Within PBEsol, K8SeO3 (Pm-3m) is found to have an electron effective mass of 0.36 mₑ.
LiAuS2 (P-1) (P-1 site ordering, fraction of unlike pairs = 64%) was studied in PBE (remark: doubtful), where its electron effective mass equals 0.97 mₑ.
Within PBE, Ruddlesden-Popper Sr2SnO4 (I4/mmm) is found to have an electron effective mass of 0.35 mₑ.
Within LDA, polar orthorhombic ZrO2 (remark: doubtful) is found to have an electron effective mass of 1.93 mₑ.
Within PBEsol, ScGaO3 (P6_3/mmc) ((0001) plane strained biaxially by +2%, remaining dimensions unchanged) is found to have an electron effective mass of 0.36 mₑ.
Within revTPSS, Cd3ZnS3Se (R3m) is found to have an electron effective mass of 0.13 mₑ.
CaZn3O4 (Amm2) ((010)-plane biaxial strain: -1%) was studied in r2SCAN, where its electron effective mass equals 0.27 mₑ.
KNCO (R3m) was studied in LDA, where its electron effective mass equals 0.67 mₑ.
Pb3Sn2Se2Te3 (I4mm) ([110] axis strained uniaxially by -3%) was studied in r2SCAN, where its electron effective mass equals 0.17 mₑ.
Sr2ZrTiO6 (P4/mmm) was studied in PBEsol (remark: doubtful), where its electron effective mass equals 0.65 mₑ.
SnSi3S8 (C2) was studied in revPBE+D3(BJ) (remark: doubtful: it relaxed to a cell whose proportions differ from the given one's by over 8%), where its electron effective mass equals 0.39 mₑ.
Within PBEsol, Li5SbO5 (C2/m) is found to have an electron effective mass of 0.54 mₑ.
brizziite (NaSbO3) was studied in PBEsol, where its electron effective mass equals 0.39 mₑ.
B4Sb2AsP (P-42m) was studied in PBE, where its electron effective mass equals 0.32 mₑ.
Within PBEsol, Hf2Zr3O10 (R-3m) (+1% biaxial strain in the (0001) plane) is found to have an electron effective mass of 0.85 mₑ.
Within PBEsol, CsScCl4 (P42/nmc) (remark: doubtful) is found to have an electron effective mass of 3.50 mₑ.
Within r2SCAN, Ga2AlSb3 (I-4m2) is found to have an electron effective mass of 0.05 mₑ.
In2TeSe (P6_3mc) was studied in r²SCAN+D3(BJ), where its electron effective mass equals 0.10 mₑ.
SnSiO4 (P2_1) (same cell size and shape as GeSiO4) was studied in PBE, where its electron effective mass equals 0.48 mₑ.
Ge3Si3N8 (Cc) ((001)-plane biaxial strain: +1.2%) was studied in LDA, where its electron effective mass equals 0.41 mₑ.
α-NaAlO2 (R-3m) (+0.5% uniaxial strain along [1-100]) was studied in revPBE, where its electron effective mass equals 0.39 mₑ.
Within PBEsol, Sr3Pb3Nb4S16 (C2/m) is found to have an electron effective mass of 0.91 mₑ.
Al2ScInN4 (P2/m) was studied in r2SCAN (remark: doubtful), where its electron effective mass equals 0.59 mₑ.
Within LDA, MoWTe4 (P-6m2) is found to have an electron effective mass of 0.46 mₑ.